Computed values

ScMgAuAl (F-43m) / r2SCAN / interband ε2 (0.5 eV) 21 / interband ε2 (0.75 eV) 29 / interband ε2 (1 eV) 38 / interband ε2 (1.25 eV) 28 / interband ε2 (1.5 eV) 16 / interband ε2 (2 eV) 11
Cu3Al (Pmmm, No. 47) / r2SCAN / interband ε2 (3 eV) 9.9 / interband ε2 (5 eV) 7.5
BaMg6Ga4 (P-6m2, No. 187) / r2SCAN / interband ε2 (0.5 eV) 74 / interband ε2 (0.75 eV) 53 / interband ε2 (1 eV) 47 / interband ε2 (1.25 eV) 38 / interband ε2 (1.5 eV) 33 / interband ε2 (2 eV) 37
TaNb4C5 (Immm) / r2SCAN / interband ε2 (0.5 eV) 23 / interband ε2 (0.75 eV) 27 / interband ε2 (1 eV) 11 / interband ε2 (1.25 eV) 8.1 / interband ε2 (1.5 eV) 8.6 / interband ε2 (2 eV) 8.9
La6Pt13Zn4 (Im-3m) / r2SCAN / interband ε2 (0.5 eV) 62 / interband ε2 (0.75 eV) 45 / interband ε2 (1 eV) 43 / interband ε2 (1.25 eV) 29 / interband ε2 (1.5 eV) 25 / interband ε2 (2 eV) 17
MgIr2Zn3 (Cmmm, No. 65) / r2SCAN / interband ε2 (0.5 eV) 9.8 / interband ε2 (0.75 eV) 22 / interband ε2 (1 eV) 21 / interband ε2 (1.25 eV) 27 / interband ε2 (1.5 eV) 21 / interband ε2 (2 eV) 16
CaMgGa6 (Pmm2, No. 25) / r2SCAN / interband ε2 (0.5 eV) 60 / interband ε2 (0.75 eV) 59 / interband ε2 (1 eV) 61 / interband ε2 (1.25 eV) 47 / interband ε2 (1.5 eV) 37 / interband ε2 (2 eV) 30
CaYMg2 (Fm-3m, No. 225) / r2SCAN / interband ε2 (0.5 eV) 46 / interband ε2 (0.75 eV) 32 / interband ε2 (1 eV) 21 / interband ε2 (1.25 eV) 13 / interband ε2 (1.5 eV) 15 / interband ε2 (2 eV) 9.9
Ca2Pd2Al (Fdd2, No. 43) / r2SCAN / interband ε2 (3 eV) 5.3 / interband ε2 (5 eV) 4.4
WAl (Fd-3m, No. 227) / r2SCAN / interband ε2 (3 eV) 14 / interband ε2 (5 eV) 14
ZrCu4Si2 (P42/mnm) / r2SCAN / interband ε2 (0.5 eV) 68 / interband ε2 (0.75 eV) 49 / interband ε2 (1 eV) 36 / interband ε2 (1.25 eV) 27 / interband ε2 (1.5 eV) 20 / interband ε2 (2 eV) 16
Ca3Pd4 (R-3, No. 148) / r2SCAN / interband ε2 (0.5 eV) 72 / interband ε2 (0.75 eV) 42 / interband ε2 (1 eV) 25 / interband ε2 (1.25 eV) 19 / interband ε2 (1.5 eV) 15 / interband ε2 (2 eV) 8.4
Zr6In5Ga (Immm, No. 71) / r2SCAN / interband ε2 (0.5 eV) 35 / interband ε2 (0.75 eV) 24 / interband ε2 (1 eV) 18 / interband ε2 (1.25 eV) 22 / interband ε2 (1.5 eV) 21 / interband ε2 (2 eV) 17
MoRh6Zn5 (Cmmm) / r2SCAN / interband ε2 (3 eV) 20 / interband ε2 (5 eV) 7.1
Rh3In3Ga (R-3m, No. 166) / r2SCAN / interband ε2 (0.5 eV) 96 / interband ε2 (0.75 eV) 78 / interband ε2 (1 eV) 25 / interband ε2 (1.25 eV) 18 / interband ε2 (1.5 eV) 18 / interband ε2 (2 eV) 14
Ba4MgAu3 (Pmm2, No. 25) / r2SCAN / interband ε2 (0.5 eV) 57 / interband ε2 (0.75 eV) 42 / interband ε2 (1 eV) 31 / interband ε2 (1.25 eV) 21 / interband ε2 (1.5 eV) 13 / interband ε2 (2 eV) 6.6
BaCaB12 (Fm-3m, No. 225) / r2SCAN / interband ε2 (0.5 eV) 0.00 / interband ε2 (0.75 eV) 0.01 / interband ε2 (1 eV) 0.01 / interband ε2 (1.25 eV) 0.03 / interband ε2 (1.5 eV) 0.06 / interband ε2 (2 eV) 0.44
LaScAgAl (F-43m, No. 216) / r2SCAN / interband ε2 (3 eV) 15 / interband ε2 (5 eV) 4.0
HfPt5As (P4/mmm, No. 123) / r2SCAN / interband ε2 (0.5 eV) 75 / interband ε2 (0.75 eV) 43 / interband ε2 (1 eV) 29 / interband ε2 (1.25 eV) 22 / interband ε2 (1.5 eV) 24 / interband ε2 (2 eV) 26
La3Sn (Pm-3m) / r2SCAN / interband ε2 (3 eV) 12 / interband ε2 (5 eV) 6.5
Ta14NbMo (Cmmm) / r2SCAN / interband ε2 (0.5 eV) 89 / interband ε2 (0.75 eV) 29 / interband ε2 (1 eV) 14 / interband ε2 (1.25 eV) 9.9 / interband ε2 (1.5 eV) 8.6 / interband ε2 (2 eV) 8.9
Ni2NbIn (Fm-3m, No. 225) / r2SCAN / interband ε2 (3 eV) 34 / interband ε2 (5 eV) 7.7
LaRh4B4 (P4_2/n, No. 86) / r2SCAN / interband ε2 (0.5 eV) 52 / interband ε2 (0.75 eV) 33 / interband ε2 (1 eV) 25 / interband ε2 (1.25 eV) 21 / interband ε2 (1.5 eV) 22 / interband ε2 (2 eV) 23
Sc2ZrAuN (P4/mmm, No. 123) / r2SCAN / interband ε2 (3 eV) 7.4 / interband ε2 (5 eV) 8.9